gaseous SiCl3(Me-amd)⁻ (doublet, anion of: trichloro(N,N'-dimethylacetamidinato)silane) was studied in ωB97X-D3(BJ), where its Hirshfeld charge on the Si atom equals 0.34 e, its least positive Hirshfeld charge on one Cl atom equals -0.29 e, its most positive Hirshfeld charge on one Cl atom equals -0.23 e, its Hirshfeld charge on the N,N'-dimethylacetamidinato ligand equals -0.58 e, its Hirshfeld spin population on the Si atom equals 0.06 and its lowest Hirshfeld spin population on one Cl atom equals 0.01.
the gas-phase dissociative ionization e⁻ + TaMeCl4 → TaCl4 + CH3⁺ + 2 e⁻ was studied in PBE0-D3(BJ)//ωB97X-D3(BJ) (remark: not checked against measurements), where its thermochemical threshold energy at 0 K equals 12.31 eV.
defect complex of an oxygen vacancy and an added sulfur atom near the a-Al<sub>2</sub>O<sub>3</sub>/a-InGaZnO<sub>4</sub> heterointerface (in the amorphous InGaZnO<sub>4</sub>, 1.5 Å away from interface 1) was studied in DFT-HSE06 (remark: one site in one model), where its net spin moment (charge state +2) equals 0.00 μB, its length of the S atom's shortest bond, to O (charge state +2) equals 1.673 Å and its intrinsic atomic orbital (IAO) charge of the S atom (charge state +2) equals 0.28 e.
Interstitial Mg in β-Si3N4 (P63/m) was studied in DFT-HSE06 (remark: a lower state may be missing; this method missed its lab check on levels), where its emission width at 300 K (hole capture at charge +1) equals 0.62 eV.
Within r2SCAN-D4//ωB97X-D3(BJ), gaseous OsS2⁺ (doublet, cation of: osmium disulfide) is found to have an electronic energy of the quartet relative to the doublet of 0.19 eV.
Within transition-state theory with Eckart tunneling on PBE0-D3(BJ)//ωB97X-D3(BJ), the gas-phase reaction Si(CH3)3(N(CH3)2) + Si(OCH3)(OSiH3)3 → Si(CH3)3(OCH3) + Si(OSiH3)3(N(CH3)2) (second reactant: a molecular model of a methoxy group; surface modeled: silica) (remark: not checked against measurements; part of the path wasn't followed, so the barrier may be higher) is found to have a log10 of the rate constant in cm³ molecule⁻¹ s⁻¹ (100 °C, high-pressure limit) of -30.1, a log10 of the rate constant in cm³ molecule⁻¹ s⁻¹ (200 °C, high-pressure limit) of -27.9, a log10 of the rate constant in cm³ molecule⁻¹ s⁻¹ (300 °C, high-pressure limit) of -26.3 and a log10 of the rate constant in cm³ molecule⁻¹ s⁻¹ (400 °C, high-pressure limit) of -25.2.
Cr(CO)<sub>6</sub> adsorbed on the α-cristobalite SiO<sub>2</sub> (101) surface (4.9 single silanols nm⁻²) (molecular adsorption, coverage 0.61 nm⁻²) was studied in HSE06-D3//r2SCAN+rVV10 (remark: the same calculation in r2SCAN+rVV10 missed its lab check), where its adsorption energy (negative if bound) equals -0.59 eV.
The Au<sub>i</sub> defect in 4H-silicon carbide (spin state with total moment 1 μB for defect charge +2 and 0 μB for defect charge +1, metastable form of the defect at charge +1) was studied in DD-r2SCAN, where its mass-weighted displacement ΔQ between the charge states (+2/+1) equals 1.39 amu^½ Å and its largest displacement of an atom between the charge states (+2/+1) equals 0.10 Å.
the gas-phase dissociation Zn(NEtMe) → Zn + NEtMe was studied in r2SCAN-D4//ωB97X-D3(BJ) (remark: not checked against measurements), where its bond dissociation energy at 0 K equals 0.46 eV.
Within CCSD(T)//ωB97X-D3(BJ), the gas-phase dissociative electron attachment e⁻ + ZrCpCl → ZrCl + Cp⁻ (remark: not checked against measurements; a ground state's spin is unsure) is found to have a thermochemical threshold energy at 0 K of 3.40 eV.
the gas-phase dissociative ionization e⁻ + SbEtCl2 → SbEtCl + Cl⁺ + 2 e⁻ was studied in r2SCAN-D4//ωB97X-D3(BJ) (remark: not checked against measurements), where its thermochemical threshold energy at 0 K equals 16.51 eV.
Within transition-state theory on optB88-vdW//r2SCAN+rVV10, the reaction O-H* + HfCl4 → O-HfCl3* + HCl on amorphous WO<sub>3</sub> with an OH density of 4.1 nm⁻², as a model of native W oxide (surface cell area 1.46 nm², p = 10 Pa) (remark: r2SCAN+rVV10 missed its lab check on sticking probabilities; one patch of a glass that a learned potential made) is found to have a log10 of the net rate per site in s⁻¹, ignoring competing reactions (150 °C) of 4.2, a log10 of the net rate per site in s⁻¹, ignoring competing reactions (250 °C) of 4.1, a log10 of the net rate per site in s⁻¹, ignoring competing reactions (350 °C) of 4.1 and a log10 of the net rate per site in s⁻¹, ignoring competing reactions (450 °C) of 4.0.
An O atom (bonded to 2 In and 1 Ga; 2.69 Å from the defect) at interstitial H (charge -1; as a hydroxyl; nearest metals Ga at 2.3 Å, In at 2.8 Å, In at 2.9 Å, In at 3.2 Å and In at 3.3 Å) in amorphous InGaZnO4 was studied in DFT-r2SCAN (remark: not checked against measurements; a learned potential made the glass; it may ionize in a larger cell; metals trap two of the electrons, and in HSE06 such forms are almost never as stable as charge +1; without the cell's charged background, about 0.2 eV higher per unit of positive charge; with the core hole its sign may differ), where its initial-state O 1s binding-energy shift (relative to its element's mean in the defect-free film) equals -0.42 eV and its initial-state O 1s binding-energy shift (relative to the same atom without the defect) equals -0.16 eV.
Within r2SCAN+rVV10, polar orthorhombic HfO<sub>2</sub> (space group Pca2_1) with compensating V_O on 1.56% of O sites and Al on 6.25% of cation sites, the dopants filling adjacent cation planes normal to the b axis in turn (mechanically free Hf<sub>30</sub>Al<sub>2</sub>O<sub>63</sub> cell, single-domain switching, spacer layers turning polar and polar layers nonpolar) (remark: another path to the same state is lower) is found to have a volume per cation site (at the transition state) of 34.68 Å³ and a calculated band gap (at the transition state) of 4.44 eV.
Si_Nb-V_Nb pair in niobium disilicide (P6<sub>2</sub>22) was studied in DFT-PBEsol (remark: the same calculation in r2SCAN missed its lab check on diffusion in compounds; a lower path may exist), where its migration barrier (in the basal plane) equals 4.49 eV, its activation energy of diffusion, formation plus migration (in the basal plane, stoichiometric crystal at 300 °C) equals 9.88 eV, its migration barrier counted from the lowest metastable state on its path (in the basal plane) equals 4.33 eV, its migration barrier (along c) equals 4.22 eV and its activation energy of diffusion, formation plus migration (along c, stoichiometric crystal at 300 °C) equals 9.61 eV.
Within DFT-r2SCAN, AlTaNi<sub>2</sub> (Fm-3m) (at the r2SCAN equilibrium geometry) (remark: the lattice has imaginary phonons at 295 K in one or more functionals) is found to have a product ρλ of resistivity and mean free path (constant mean free path) of 12.0 ×10⁻¹⁶ Ω m².
Within scalar-relativistic r2SCAN, an isolated pair of neutral Mn and Ru atoms (lowest electronic state found, spin-unrestricted) (remark: spin-contaminated, so the true ground state's may differ) is found to have a net number of unpaired spins (1.8 Å apart) of 3 and a net number of unpaired spins (2 Å apart) of 3.
an unsupported (110) nanosheet comprising 4 cationic layers of t-HfO<sub>2</sub> (P42/nmc) (indices referred to a 3.6 × 3.6 × 5.2 Å cell, in-plane lattice parameters optimized, as-cut areas used, clean surfaces, symmetry-constrained) was studied in HSE06 on r2SCAN+rVV10 geometries (remark: not checked against measurements; keeps its phase only while its symmetry is held; the k-mesh can miss a band edge), where its ionisation energy (mean of both faces) equals 8.42 eV, its electron affinity (mean of both faces) equals 3.67 eV and its calculated band gap (counting any surface states) equals 4.75 eV.
The reaction HF(g) → F(surface) + 1/2 H2(g) on bare buckled-dimer Ge(100), p(2×2) cell, following fluorine adsorption to 4.7 × 10¹⁴ cm⁻² (1.28 nm² supercell) was studied in HSE06//r2SCAN+rVV10 (remark: r2SCAN+rVV10 missed its lab check on metals), where its mean reaction energy (from zero up to this coverage) equals -0.75 eV.
Within ωB97M-V//r2SCAN+rVV10, the reaction Ga(CH3)3(g) → Ga(CH3)2* + CH3* (dissociative adsorption; Ga(CH3)2 goes to the As atom and CH3 to the Al atom) at two bonded surface atoms (bare Al and bare As) on unpassivated clean AlAs(110) surface (1.36 nm² supercell) (remark: not checked against measurements) is found to have a reaction energy (from the separated reactants to the product) of -1.76 eV.
Within ωB97M-V//PBE0-D3(BJ), the gas-phase reaction GeCl3(NHiPr) → GeCl3 + NHiPr (remark: not checked against measurements) is found to have a bond dissociation enthalpy at 298 K of 327.1 kJ/mol, a Gibbs energy of reaction at 298 K and 1 bar of 270 kJ/mol, a Gibbs energy of reaction at 500 K and 1 bar of 229 kJ/mol and a Gibbs energy of reaction at 700 K and 1 bar of 188 kJ/mol.
Within B2GP-PLYP-D3(BJ)//ωB97X-D3(BJ), CF<sub>3</sub>CH<sub>2</sub>OCF<sub>2</sub>CHF<sub>2</sub>(g) dissociating to CF<sub>3</sub>CH<sub>2</sub>OCF<sub>2</sub>(g) and CHF<sub>2</sub>(g) (parent molecule: 1,1,2,2-tetrafluoroethyl 2,2,2-trifluoroethyl ether) (remark: not checked against measurements) is found to have a bond dissociation energy at 0 K of 3.89 eV.
Within LAK on r2SCAN geometries, a Zn atom (bonded to 4 O and 1 H; to 4 O without the defect; 2.11 Å from the defect) at interstitial H (charge -1; as H on metal; nearest metals In at 1.8 Å, Zn at 2.1 Å, In at 2.6 Å, Zn at 2.8 Å and In at 3.0 Å) in amorphous indium gallium zinc oxide with an atomic ratio of In:Ga:Zn = 4:1:1 (remark: such values missed their lab check; a learned potential made the glass; usually not the lowest form at this charge) is found to have a quadrupole coupling C_Q of ⁶⁷Zn of -31.0 MHz.
single Mn atom on freestanding 1H-WSe<sub>2</sub> monolayer with one Se vacancy in the top Se layer was studied in rev-vdW-DF2 on r2SCAN+rVV10 geometries (remark: not checked against measurements; assumes that the spin changes freely), where its barrier to pass through the sheet from where it lands (from above) equals 2.79 eV and its barrier to pass through the sheet from where it lands (from below) equals 0.19 eV.